DFT results

Ba₃PdP (P2₁/c, No. 14) by r²SCAN+rVV10 -> density of states at the Fermi level 0.38 per eV per atom
LaYNiCu (Amm2) by r2SCAN -> electric field gradient (EFG) Vzz at nickel nuclei 4.36 ×10²¹ V/m², η of the EFG at Ni 0.06, magnitude of the Ni quadrupole coupling constant 17.1 MHz, maximum nickel nuclear quadrupole resonance (NQR) frequency 8.55 MHz, electric field gradient (EFG) Vzz at copper nuclei -5.48 ×10²¹ V/m², η of the EFG at Cu 0.13
MgRhPdSn (F4̄3m, No. 216) by r2SCAN -> elastic constant C11 151 GPa, elastic constant C12 142 GPa, elastic constant C44 79.8 GPa
Dy₂Te₄O₁₁ (C2/c, No. 15) by r2SCAN -> O 2p electron count per atom (filled states) 5.0, occupied O 2p band center relative to the valence band maximum -2.63 eV
Sc2TaPt9 (P4/mmm) by r2SCAN (remark: metallic, and in good metals electrons carry most of the heat) -> B/G 2.19, longitudinal wave speed cL 4.62 km/s, transverse sound velocity 2.46 km/s, mean sound speed 2.75 km/s, θ_Debye 327 K, κ_min 0.85 W m⁻¹ K⁻¹
NaCrPuO₆ (C2/c, No. 15) by r²SCAN+U -> mean Na Bader volume 8.8 Å³, mean Cr Bader volume 7.1 Å³, mean Pu Bader volume 17.0 Å³, mean O Bader volume 16.6 Å³
K₃In₃SnBr₈ (R3̄m, No. 166) by r²SCAN+rVV10 -> me* (DOS) 0.55 m₀, effective density of states in the conduction band at 300 K 1e+19 per cm³, spacing of the two lowest CBs 0.60 eV, valence-band hole effective mass 3.2 m₀, density of states effective mass of holes 8.0 m₀, effective density of states in the valence band at 300 K 5.6e+20 per cm³
HfZrP2 (P-3m1) by r2SCAN -> magnitude of the Zr quadrupole coupling constant 13.0 MHz, maximum zirconium nuclear quadrupole resonance (NQR) frequency 3.91 MHz
AcHBr₂ (P6₃/mmc, No. 194) by r²SCAN+rVV10 -> Ac–H nearest-neighbor distance 2.47 Å, Ac–Br nearest-neighbor distance 3.17 Å
Sr₂Pd₃In (P6₃/mmc, No. 194) by r2SCAN -> hyperbolic bandwidth 0.00 eV, average imaginary part of the interband relative permittivity (800–2500 nm) 31
CsK₂InBr₆ (R3, No. 146) by r2SCAN -> Eg (r2SCAN, no SOC) 3.42 eV
C₄₄H₃₀N₄ (P1̄, No. 2) by HSE06 -> calculated minimum direct band gap 1.99 eV, calculated electronic band gap Eg with SOC included 1.97 eV
LaYPTe (R3m) by r²SCAN+rVV10 -> mean net atomic charge of La from Bader analysis 1.56 e, mean net atomic charge of Y from Bader analysis 1.74 e, mean net atomic charge of P from Bader analysis -1.98 e, mean net atomic charge of Te from Bader analysis -1.32 e
Ba₃WO₆ (R3̄, No. 148) by r2SCAN -> electron effective mass m* 1.10 m₀
Co₂FeGa (P4/mmm, No. 123) by r2SCAN -> L* (CIELAB colour) 81, redness (a*) 2, CIELAB yellow-blue coordinate b* -5, colour coordinate C* (CIELAB) 5
Y₃Mg₃AgGa₂ (P6̄2m, No. 189) by r2SCAN -> reflectance (λ = 450 nm) 55 %, reflectance (λ = 550 nm) 62 %, reflectance (λ = 633 nm) 57 %, reflectance (λ = 650 nm) 57 %